compound; symmetry; case; theory; result
Na2Ge3P3; P-1; -; HSE06; "calculated width of the largest electronic gap close to E_F 1.765 eV; calculated energy gap between occupied and unoccupied states 1.765 eV"
lead hexafluorozirconate; -; slab model of the (110) surface, about 9 Å thick, with Br for the outermost F; PBEsol; "mean NN distance 2.196 angstrom; vertical distance between the top and bottom atoms 10.04 angstrom; nearest-neighbour separation between a substitutional atom and the host film 2.686 angstrom"
Fe3Sn; Fm-3m; Zn_Fe center (next to 4 Fe and 4 Sn), 8.33% Zn; PBEsol; "density of states within about 0.4 eV of the Fermi energy 0.820 states/eV per atom; spin polarization near E_F -37.72 %; total spin moment m_s of the cell 23.46 Bohr magnetons; highest spin moment of any atom 2.533 Bohr magnetons"
Ir7Rh3; C2/m; (010) surface plane, 5.7 Å film; PBEsol; density of states within about 0.2 eV of the Fermi energy 1.363 states/eV per atom
Zr4NiGe; I422; (100) surface plane, 13.0 Å film; HSE06; density of states within about 0.2 eV of the Fermi energy 0.848 states/eV per atom
ilmenite-type zinc metatitanate; R-3; C_O center, 1 in 24; r²SCAN; "total spin moment m_s of the cell 2 Bohr magnetons; highest spin moment of any atom 0.995 Bohr magnetons"
CaRuGa2; Pnma; (010) surface, 10.2 Å film; PET-OMAD-S (machine-learned potential); surface energy γ 1.1 J m-2
ordered Sr2Mg0.5Zn0.5As2; Cm; -; HSE06; "ρ 4.377 g/cm3; mean NN distance 2.816 angstrom; lattice constant a 16.69 angstrom; unit-cell parameter b 4.393 angstrom; lattice constant c 7.660 angstrom; lattice parameter β (conventional cell) 90.81 deg"